First-principles data

We ran r²SCAN on Pt4Mo (I4/m) and found that its formation energy is -0.28 eV per atom.

When NiNb2S5 (Cmcm) is calculated with r2SCAN+rVV10, the wavelength (dip in reflectance) is 510 nm and the reflectance (dip in reflectance) is 36 %.